Calculated properties

compound, case, method, remark, result
dissociation of adsorbed H₂O into adsorbed OH and H on Cl-precovered Rh(211) (5.6 Cl atoms per nm²), supercell area of 1.07 nm², RPBE//rev-vdW-DF2, -, "E_TS − E_IS, with the adsorbed reactant as initial state 1.24 eV; E_TS − E(separately adsorbed products) 0.70 eV; TS energy vs. gas-phase reactant 1.04 eV; coverage-induced shift of the transition-state energy from its clean-surface value, both relative to the gas phase 0.40 eV"
formation of surface-bound Al(CH₃CH(CH₂)CH₃)Cl and CH₃CH(CH₂)CH₃ species from adsorbed Al(CH₃CH(CH₂)CH₃)2Cl on the (110) face of RuAl terminated by aluminum and ruthenium, -, rev-vdW-DF2, this method missed its lab check, "E_TS − E_IS, with the adsorbed reactant as initial state 0.22 eV; TS energy vs. gas-phase reactant -2.39 eV"
PtO(acac)(ads) → PtO(ads) + acac(ads) on Pt(111), acac: acetylacetonate, rev-vdW-DF2, this method missed its lab check, "E_TS − E_IS, with the adsorbed reactant as initial state 1.21 eV"
reaction Ru(cod)(CO)3* → Ru(cod)(CO)2* + CO* on Ru(0001) precovered with 7.5 CO per nm², "1.59 nm² cell, cod: 1,5-cyclooctadiene", r2SCAN+rVV10//rev-vdW-DF2, the same calculation in rev-vdW-DF2 missed its lab check on clean surfaces' barriers; a ligand is bound by another atom than usual, "E_TS − E_IS, with the adsorbed reactant as initial state 0.04 eV"
reaction SiH3Cl* → SiH2Cl* + H* on Si-terminated CoSi2(111) precovered with 2.7 Me-amd per nm², "1.49 nm² cell, Me-amd: N,N'-dimethylacetamidinate", RPBE//rev-vdW-DF2, "the layer has a lower arrangement that the search missed; DFT didn't follow the whole path; the reactant is unbound in this method, so this means little", "E_TS − E_IS, with the adsorbed reactant as initial state 0.21 eV"
reaction Mo((CH3)3CN)2(N(CH3)2)2* → Mo((CH3)3CN)2(N(CH3)2)* + N(CH3)2* on Mo(321) precovered with 1.8 (CH3)3CN per nm², supercell area of 1.67 nm², RPBE//rev-vdW-DF2, "it may split as it lands; the reactant is unbound in this method, so this means little", "E_TS − E_IS, with the adsorbed reactant as initial state 1.81 eV"
the reaction Ta(HN(CH3)2)(N(CH3)2)3N* → Ta(N(CH3)2)3N* + HN(CH3)2* on N-terminated ε-TaN(10-11), -, r2SCAN+rVV10//rev-vdW-DF2, the same calculation in rev-vdW-DF2 missed its lab check, "E_TS − E_IS, with the adsorbed reactant as initial state 0.24 eV"
"elementary step RuCl₂(CO)₃* → RuCl(CO)₃* + Cl* on RuSi(110) (CsCl structure, Ru/Si termination) precovered with 10.3 H nm⁻²", supercell area of 0.97 nm², rev-vdW-DF2, this method missed its lab check on clean surfaces' barriers, "E_TS − E_IS, with the adsorbed reactant as initial state 0.45 eV; TS energy vs. gas-phase reactant -1.76 eV; coverage-induced shift of the transition-state energy from its clean-surface value, both relative to the gas phase 1.11 eV"
reaction HfCp(NH)Cl* → HfCpCl* + NH* on Hf/N-terminated HfN(100), -, r2SCAN+rVV10//rev-vdW-DF2, the same calculation in rev-vdW-DF2 missed its lab check, "E_TS − E_IS, with the adsorbed reactant as initial state 2.13 eV"
surface reaction CH₂C(CH)N* → CH₂CCH* + N* over θ-CuAl₂(101) (Al/Cu termination), -, rev-vdW-DF2, this method missed its lab check; the surface itself rearranges, "E_TS − E_IS, with the adsorbed reactant as initial state 1.03 eV"
the reaction IrF6* → IrF5* + F* on Ir(211) precovered with 7.3 O per nm², 1.09 nm² cell, RPBE//rev-vdW-DF2, "the layer rearranges into a higher form than its reference, and a lower one may exist", "E_TS − E_IS, with the adsorbed reactant as initial state 1.01 eV"
reaction (Cp)* → CHCHCHCHCH* on Si-terminated Mo5Si3(110), -, RPBE//rev-vdW-DF2, -, "E_TS − E_IS, with the adsorbed reactant as initial state 0.82 eV"
elementary step Ti(CH₃)Cl₃* → Ti(CH₃)Cl₂* + Cl* on the Al termination of Al₃Ti(110) at 17.1 nm⁻² H precoverage, supercell area of 1.4 nm², optB88-vdW//rev-vdW-DF2, the same calculation in rev-vdW-DF2 missed its lab check on clean surfaces' barriers; the search may have missed a lower arrangement of the layer, "E_TS − E_IS, with the adsorbed reactant as initial state 0.12 eV"
formation of Al* and H* from AlH* on a Ni₂Al₃(101̄1) slab with Al termination, -, rev-vdW-DF2, this method missed its lab check, "E_TS − E_IS, with the adsorbed reactant as initial state 0.48 eV"
reaction Al(iPr-amd)(CH3)* → Al(iPr-amd)* + CH3* on Al-terminated NiAl(100), "iPr-amd: N,N'-diisopropylacetamidinate", optB88-vdW//rev-vdW-DF2, the same calculation in rev-vdW-DF2 missed its lab check; a much lower path may exist, "E_TS − E_IS, with the adsorbed reactant as initial state 1.20 eV"
"Al(C₂H₅)I* → Al(C₂H₅)* + I* step on the (001) face of Al/Cu-terminated η2-CuAl, indexed with b < c < a", -, RPBE//rev-vdW-DF2, the saddle has no imaginary mode on a rigid slab, "E_TS − E_IS, with the adsorbed reactant as initial state 0.23 eV"
reaction Si3H8* → SiH3SiHSiH3* + H* on Si-terminated PtSi(011) (axes b < a < c) precovered with 4.4 PF3 per nm², supercell area of 1.58 nm², rev-vdW-DF2, this method missed its lab check on clean surfaces' barriers; the layer has a lower arrangement that the search missed; the search may have missed a lower arrangement of the layer, "E_TS − E_IS, with the adsorbed reactant as initial state 0.26 eV; TS energy vs. gas-phase reactant -0.25 eV; coverage-induced shift of the transition-state energy from its clean-surface value, both relative to the gas phase 0.08 eV"
the reaction SiBr2I* → SiBr2* + I* on Sc/Si-terminated ScSi(010) (axes c < a < b), -, rev-vdW-DF2, this method missed its lab check; the saddle is mainly another motion than the bond's breaking; further bonds break past the saddle, "E_TS − E_IS, with the adsorbed reactant as initial state 0.12 eV"
elementary step SiH₄* → SiH₃* + H* on the Si termination of TaSi₂(101̄2) at 7.9 nm⁻² Br precoverage, supercell area of 1.53 nm², optB88-vdW//rev-vdW-DF2, "the same calculation in rev-vdW-DF2 missed its lab check on clean surfaces' barriers; the surface itself rearranges; it may split as it lands; the layer has a lower arrangement that the search missed; the layer rearranges into a higher form than its reference, and a lower one may exist; may include a further rebuilding of the surface; getting through the layer probably has a higher barrier", "E_TS − E_IS, with the adsorbed reactant as initial state 1.58 eV"
C₂H₄* → CH₂CH* + H* on Si/Ti-terminated Ti₅Si₃(0001), -, r2SCAN+rVV10//rev-vdW-DF2, "the same calculation in rev-vdW-DF2 missed its lab check; run without spin, with rev-vdW-DF2's change with spin added; the program warned about an electronic state", "E_TS − E_IS, with the adsorbed reactant as initial state 0.79 eV; TS energy vs. gas-phase reactant -1.33 eV"
reaction [CH3][N]1[Si]2[N]([CH3])[C]12[CH3]* → cyclo[C(CH3)N(CH3)SiN(CH3)]* on Ni/Si-terminated NiSi(010) (axes b < a < c), -, r2SCAN+rVV10//rev-vdW-DF2, the same calculation in rev-vdW-DF2 missed its lab check; further bonds break past the saddle, "E_TS − E_IS, with the adsorbed reactant as initial state 0.34 eV"
WOCl₄(a) → WCl₄(a) + O(a) on Si-terminated t-WSi₂(112) predosed to a coverage of 18.5 W atoms/nm², supercell area of 1.24 nm², r2SCAN+rVV10//rev-vdW-DF2, "the same calculation in rev-vdW-DF2 missed its lab check on clean surfaces' barriers; an adsorbed state may be short-lived; it may split as it lands; the barrier may be far too high, as the path may not begin at the reactant's lowest pose; the saddle has no imaginary mode on a rigid slab; the layer is metastable; further bonds break past the saddle", "E_TS − E_IS, with the adsorbed reactant as initial state 0.76 eV"
the reaction SiH2I2* → SiHI2* + H* on Si-terminated MnP-type RhSi(011) (axes b < a < c) precovered with 4.4 CH2CHCH2 per nm², 1.58 nm² cell, rev-vdW-DF2, "this method missed its lab check on clean surfaces' barriers; the barrier may be too low, as DFT didn't follow the whole path", "E_TS − E_IS, with the adsorbed reactant as initial state 1.17 eV; TS energy vs. gas-phase reactant 0.69 eV"
reaction Al(N(CH3)2)3* → Al(N(CH3)2)2* + N(CH3)2* on Al/Sc-terminated Al3Sc(111) precovered with 2.0 acac per nm², "2.03 nm² cell, acac: acetylacetonate", rev-vdW-DF2, "this method missed its lab check on clean surfaces' barriers; the layer rearranges into a higher form than its reference, and a lower one may exist", "E_TS − E_IS, with the adsorbed reactant as initial state 0.76 eV"
reaction TiCpCl3* → TiCpCl2* + Cl* on Si-terminated C54-TiSi2(111) precovered with 5.1 I per nm², supercell area of 1.36 nm², RPBE//rev-vdW-DF2, "the reactant is unbound in this method, so this means little", "E_TS − E_IS, with the adsorbed reactant as initial state 0.73 eV"
reaction SiH* → H* + Si* on Si-terminated Mo3Si(110) precovered with 14.8 Si per nm², supercell area of 1.35 nm², r2SCAN+rVV10//rev-vdW-DF2, the same calculation in rev-vdW-DF2 missed its lab check on clean surfaces' barriers; an adsorbed state may be short-lived; the layer has a lower arrangement that the search missed, "E_TS − E_IS, with the adsorbed reactant as initial state 0.86 eV"
ZrCl₃* → ZrCl₂* + Cl* on the Al-terminated D0₂₃ ZrAl₃(110) surface, -, RPBE//rev-vdW-DF2, -, "E_TS − E_IS, with the adsorbed reactant as initial state 0.36 eV"
dissociation of adsorbed Al(CH₃)₂Cl into Al(CH₃)₂* and Cl* on Al-terminated Al₃Ta(110) bearing 3.6 N(CH₃)₂ per nm², supercell area of 1.4 nm², optB88-vdW//rev-vdW-DF2, "the same calculation in rev-vdW-DF2 missed its lab check on clean surfaces' barriers; the layer rearranges into a higher form than its reference, and a lower one may exist", "E_TS − E_IS, with the adsorbed reactant as initial state 0.53 eV; TS energy vs. gas-phase reactant -0.19 eV"
reaction SiH₃N(CH₃)₂* → SiH₂N(CH₃)₂* + H* on Ni-terminated δ-Ni₂Si(100) (axes b < a < c) precovered with 5.7 CO per nm², supercell area of 1.05 nm², optB88-vdW//rev-vdW-DF2, "the same calculation in rev-vdW-DF2 missed its lab check on clean surfaces' barriers; the layer rearranges into a higher form than its reference, and a lower one may exist; an adsorbed state may be short-lived; it may split as it lands", "E_TS − E_IS, with the adsorbed reactant as initial state 0.05 eV"
the reaction Si(CH3)3(OC(CH3)(CHC(CH3)(O)))* → Si(CH3)2(OC(CH3)(CHC(CH3)(O)))* + CH3* on Co(0001), -, r2SCAN+rVV10//rev-vdW-DF2, the same calculation in rev-vdW-DF2 missed its lab check; DFT didn't follow the whole path, "E_TS − E_IS, with the adsorbed reactant as initial state 1.26 eV; TS energy vs. gas-phase reactant -1.03 eV"
"decomposition of NiCl* to Ni* and Cl* on the (111) surface of NiSi₂, Si-terminated and precovered with 15.6 Ni per nm²", supercell area of 1.15 nm², rev-vdW-DF2, this method missed its lab check on clean surfaces' barriers; the saddle has no imaginary mode on a rigid slab, "E_TS − E_IS, with the adsorbed reactant as initial state 0.75 eV; E_TS − E(separately adsorbed products) 0.14 eV"